DFT results

| crystal | space group | method | incompressibility [GPa] |
|---|---|---|---|
| cubic SnSr$_6$O$_8$ | No. 225 | r²SCAN | 92 |